DFT results

Mn2CrCo6Ge3 (space group C2/m, #12)
functional: GGA-PBEsol
mean distance from Mn to its 14 nearest neighbours: 2.627 Å
mean distance from Cr to its 14 nearest neighbours: 2.626 Å